Computed values

1. LaMnAl6 (P4/mmm), spins alternating (100) planes: PBEsol DOS within ~0.4 eV of E_F 0.572 states/eV per atom, max. atomic spin moment m_s 2.131 μB, energy relative to the FM-initialized state 61.58 meV per Mn atom
2. YGeTaO6 (P42nm): OFR2 ΔE_f -2.70 eV atom⁻¹